First-principles data

GAM run on orthorhombic Co7Rh3(110) surface (space group Amm2, #38), film 7.8 angstroms in thickness finished: net magnetization = 1.6 μB per atom
PBEsol run on VMn2Al5 (space group I4/mmm), Cd substituting for Mn, 1 in 8 finished: unit cell dimension a = 3.832 angstrom, c = 15.15 angstrom, mean distance between the dopant and its 12 nearest neighbours = 2.702 angstrom, volume change per atom = 2.247 %
PBEsol run on rhombohedral NZr3 (space group R-3c, #167) finished: calculated band gap = 0.0 eV
r2SCAN run on Y2Ni2Cu3 (space group C2/m), (100) surface, 13.2 Å film finished: γ_surf = 1.2 J/m2
HSE06 run on monoclinic Ag8MgSn2(001) surface (space group C2/m, #12), film 12.7 angstroms in thickness finished: calculated band gap = 0.0 eV
r2SCAN run on Fe4Si3Ge5 (space group C2) finished: D_calc = 5.912 g/cc, average nearest-neighbour interatomic distance = 2.261 angstrom, unit cell dimension a = 9.901 angstrom, b-axis lattice constant = 8.124 angstrom, c = 5.755 angstrom, conventional-cell β = 125.5 degrees
r2SCAN run on tetragonal TiZn (space group P4/mmm, #123), Hf at the Ti position (Hf_Ti), substituted fraction x = 1/16 finished: unit cell dimension a = 2.872 angstrom, c = 3.726 angstrom, mean distance between the dopant and its 12 nearest neighbours = 2.835 angstrom, volume change per atom = 1.121 %
r2SCAN run on cubic AgAuCaY (space group F-43m, #216), Cu at the Au position (Cu_Au), substituted fraction x = 1/8 finished: density of states within about 0.4 eV of the Fermi energy = 0.641 states/eV per atom
r2SCAN-L run on rhombohedral BaMo6Te8 (space group R-3, #148), neutral interstitial C (C_i), calculated in a cell of 30 atoms (remark: doubtful: the average over energy may be far from the value at the Fermi level itself, and can even change the other way) finished: density of states within about 0.4 eV of the Fermi energy = 0.299 states/eV per atom
PET-OMat-S (machine-learned potential) run on Co4NiCu2 (space group R-3m), (11-20) surface, 3.7 Å film finished: γ_surf = 2.3 J/m2
r2SCAN-L run on YbPd2 (space group Fd-3m) finished: density of states within about 0.4 eV of the Fermi energy = 0.493 states/eV per atom
PBEsol run on tetragonal CeOsSi3(100) surface (space group I4mm, #107), film 10.4 angstroms in thickness finished: work function = 4.3 eV
SCAN+rVV10 run on orthorhombic NaHF2 (sodium bifluoride) (space group Pnnm, #58), (001) surface plane, film 6.9 angstroms in thickness finished: ionization potential (IP) = 8.7 eV
PBEsol run on orthorhombic Ga2Mg3Pd3 (space group Cmcm, #63) finished: Θ_D (elastic) = 241.4 K
PET-OMat-S (machine-learned potential) run on tetragonal Ge2Ru7Si5 (space group P4/mmm, #123) finished: bulk modulus = 236 GPa
r2SCAN run on rhombohedral Al2Ti3W3 (space group R32, #155) finished: density of states within about 0.2 eV of the Fermi energy = 1.020 states/eV per atom